{"formula": "monoclinic gallium(III) oxide", "case": "nearest-neighbor F_O–N_O pair, charge state 0, at two O sites coordinated by 3 Ga at 1.84–1.94 Å and 4 Ga at 1.87–2.07 Å, respectively", "xc": "r2SCAN", "average partial charge from Bader analysis of 5 oxygen atoms 3.8 Å away from the defect center [e]": -1.30, "Bader atomic charge at a single O site (distance to defect centre: 4.4 Å) [e]": -1.30}
{"formula": "α-quartz SiO2", "sg": "P3221", "case": "Au on Si's site, charge -1, atom: O with 1 Si at 1.60 Å and 1 Au at 1.95 Å, 1.9 Å from the defect", "xc": "r2SCAN", "ground-state q_Bader(O) [e]": -1.29, "Bader charge difference Δq of O (defective minus pristine crystal) [e]": 0.33}
{"formula": "clean (001) face of HfO2 in the monoclinic phase", "case": "surface O atom (bonded to Hf, and to O of the adsorbate; 0.7 Å above the adsorbate-free surface's top heavy atom) beside reacted O3 (split into O2 (on Hf) and O (on Hf and O)), areal coverage of 0.95 per square nanometer", "xc": "r2SCAN on r2SCAN+rVV10 geometries", "remark": "the surface is metastable, as it has a lower form; other products may be lower", "ground-state partial charge on O from Bader analysis [e]": -0.35}
{"formula": "Ru(0001), with a quarter layer of O in hcp hollows (2×2)", "case": "surface O atom (bonded to 3 Ru, and to Ga of the adsorbate; level with the adsorbate-free surface's top heavy atom) beside intact adsorbed GaEt3, coverage 0.99 per nm²", "xc": "r2SCAN on r2SCAN+rVV10 geometries", "remark": "at best metastable, as a reacted form is lower", "ground-state partial charge on O from Bader analysis [e]": -1.01, "Bader charge of O with the core hole (hole charge included) [e]": -0.73}
{"formula": "clean α-Al2O3(0001)", "case": "O atom (bonded to C, and to Al of the surface) of intact adsorbed EtCOOH, areal coverage of 0.73 per square nanometer", "xc": "r2SCAN on r2SCAN+rVV10 geometries", "remark": "at best metastable, as a reacted form is lower; less sure, as electrons probably drifted into a level that the hole pulls down", "Bader charge of O with the core hole (hole charge included) [e]": -0.75, "Bader electrons gained by the adsorbate upon core-hole creation (overestimates the charge transfer)": 0.13}
{"formula": "(2×2)-O_fcc/Ir(111) at θ_O = 0.25", "case": "surface O atom (bonded to H and 2 Ir; donating an H bond to Br; 0.4 Å above the adsorbate-free surface's top heavy atom) beside reacted HBr (split into Br (on Ir) and H (on O)), areal coverage of 0.98 per square nanometer", "xc": "r2SCAN on r2SCAN+rVV10 geometries", "remark": "other products may be lower", "ground-state partial charge on O from Bader analysis [e]": -1.04, "Bader charge of O with the core hole (hole charge included) [e]": -0.79}
{"formula": "HfZrO4", "sg": "Pc", "case": "F on O's site next to Si on Hf's site, polar orthorhombic phase, Hf and Zr in alternate (001) planes, charge -1, on the O site with 2 Hf at 2.13 to 2.25 Å and 2 Zr at 2.13 to 2.26 Å", "xc": "r2SCAN", "average partial charge from Bader analysis of 2 oxygen atoms 2.9 Å away from the defect center [e]": -1.48, "Bader atomic charge at a single O site (distance to defect centre: 3.0 Å) [e]": -1.35, "q_Bader(O) for one atom 3.1 Å from the defect center (lower of 2 distinct values at this distance) [e]": -1.34, "net Bader charge of one oxygen atom located 3.1 Å from the center of the defect, for the higher-valued of 2 kinds of site there [e]": -1.28, "Bader atomic charge at a single O site (distance to defect centre: 3.2 Å) [e]": -1.31, "Bader atomic charge at a single O site (distance to defect centre: 3.6 Å) [e]": -1.32}
{"formula": "wurtzite zinc oxide", "sg": "P63mc", "case": "V_Zn defect, charge -2, atom: O with 3 Zn at 1.88 to 1.89 Å, 2.2 Å from the defect", "xc": "r2SCAN", "ground-state q_Bader(O) [e]": -1.24, "Bader charge difference Δq of O (defective minus pristine crystal) [e]": 0.03}
{"formula": "monoclinic zirconium dioxide", "sg": "P21/c", "case": "Sb_Zr defect, net charge -1 e", "xc": "r2SCAN", "Bader atomic charge at a single O site (distance to defect centre: 4.5 Å) [e]": -1.30}
{"formula": "Mo(110)-(2×1)-O (θ = 1/2, 3-fold hollow sites)", "case": "O atom (in O4Ru; bonded to Ru, and to 2 Mo of the surface) of reacted RuO4 (split into O3Ru (on Mo) and O (on Mo)), areal coverage of 0.89 per square nanometer", "xc": "r2SCAN on r2SCAN+rVV10 geometries", "remark": "other products may be lower", "ground-state partial charge on O from Bader analysis [e]": -0.98, "Bader charge of O with the core hole (hole charge included) [e]": -0.71, "Bader electrons gained by the adsorbate upon core-hole creation (overestimates the charge transfer)": 0.78}
{"formula": "monoclinic HfO2(010) sandwiched between TiN(001) electrodes with an excess of 3.7 O atoms/nm²", "case": "O atom (bonded to 1 Nb at 1.80 Å and 1 Ti at 1.97 Å with an angle of 122°; bonded to the added Nb; 1.9 Å into the monoclinic HfO2(010) from the electrode's outer plane) at Nb on Hf's site (2.9 Å into the monoclinic HfO2(010) from the electrode's outer plane) in a stack", "xc": "r2SCAN", "remark": "one small model of the interface", "Bader partial charge q of oxygen (ground state) [e]": -1.11, "increase in electron population on the core-hole atom from states within about 1 eV of the Fermi energy": 0.01}
{"formula": "Al", "sg": "Fm-3m", "case": "interstitial O, most stable site, O next to 4 Al", "xc": "r2SCAN", "net Bader charge of oxygen [e]": -1.85, "volume of the O atom's Bader basin [Å^3]": 12.4}
{"formula": "bare a-InGaZnO4", "case": "surface O atom (bonded to Ga and In, and to Si of the adsorbate; 0.1 Å below the adsorbate-free surface's top heavy atom) beside intact adsorbed Si2Cl6, areal coverage of 0.86 per square nanometer", "xc": "r2SCAN on r2SCAN+rVV10 geometries", "remark": "one small patch, and a learned potential made the glass; at best metastable, as a reacted form is lower", "ground-state partial charge on O from Bader analysis [e]": -1.45, "Bader charge of O with the core hole (hole charge included) [e]": -0.88}
{"formula": "cubic indium(III) oxide", "case": "O_i defect, net charge +2 e", "xc": "r2SCAN", "Bader atomic charge at a single O site (distance to defect centre: 2.7 Å) [e]": -1.26, "Bader atomic charge at a single O site (distance to defect centre: 2.8 Å) [e]": -1.27, "average partial charge from Bader analysis of 2 indium atoms 2.8 Å away from the defect center [e]": 1.94, "Bader atomic charge at a single In site (distance to defect centre: 2.9 Å) [e]": 1.93, "Bader atomic charge at a single In site (distance to defect centre: 3.1 Å) [e]": 1.93, "Bader atomic charge at a single O site (distance to defect centre: 3.1 Å) [e]": -1.27}
{"formula": "hexagonal lanthana", "case": "Zr_La defect, charge +1, atom: O with 1 Zr at 2.06 Å, 3 La at 2.41 to 2.44 Å and 1 O at 2.63 Å, 2.1 Å from the defect", "xc": "r2SCAN", "ground-state q_Bader(O) [e]": -1.34, "Bader charge difference Δq of O (defective minus pristine crystal) [e]": 0.02}
{"formula": "excess oxygen atom in a-W36Si14N50", "case": "in one cell, at the most stable site, with nearby atoms Si 1.66, W 2.16, W 2.60, W 2.61 Å away", "xc": "r2SCAN", "remark": "a learned potential made the glass", "Bader effective charge of O [e]": -1.45, "approximate partial atomic volume of oxygen [Å^3]": 3.7, "maximum atomic displacement in the host (occurring for W) [Å]": 0.17}